DFT results

Formula; Symmetry; Functional; Result
monoclinic Ga₃SiCN₃; Pm, No. 6; r2SCAN, without spin-orbit coupling, over all directions; effective mass of electrons 0.26 m₀
monoclinic In₂CuS₃I; Cm, No. 8; an optimally tuned hybrid (PBE-based, with a spin-orbit correction); theoretical lowest direct band gap minus fundamental band gap from the optimally tuned hybrid 0.00 eV
monoclinic Nb₃Te₄S₂; C2/m, No. 12; r2SCAN+D4; "particle elongation (Gibbs–Wulff construction) 1.09; ECS flatness 3.2; surface area fraction of the dominant form on the equilibrium crystal shape 57 %; mean specific surface energy of the Wulff polyhedron 0.31 J/m2; formation energy E_f of 5 nm NPs -0.687 eV atom⁻¹; equilibrium crystal shape (ECS) sphericity Ψ 0.72"
cubic SnTi₃N; Pm3̄m, No. 221; r²SCAN; "mean specific surface energy of the Wulff polyhedron 1.545 J/m2; surface area fraction of the dominant form on the equilibrium crystal shape 40 %; ECS flatness 1; particle elongation (Gibbs–Wulff construction) 1; equilibrium crystal shape (ECS) sphericity Ψ 0.95; formation energy E_f of 5 nm NPs -0.798 eV atom⁻¹"
trigonal Al₉In₉Ag₁₇LiO₃₆; P3m1, No. 156; r2SCANh; "theoretical energy gap including spin-orbit interaction 2.01 eV; crystal density 6.71 g/cm^3; decomposition energy (negative if stable) 114 meV atom⁻¹"
Nb5In2; C2/m; r2SCAN+rVV10; magnetic moment per atom 0.0 Bohr magnetons per atom
monoclinic MnCd₃₁O₁₆Te₁₆; C2, No. 5; r²SCAN; "shear modulus 15 GPa; Young's modulus 42 GPa"
monoclinic ZnCu₂GeTeS₃; Cm, No. 8; HSE; theoretical band gap 1.1 eV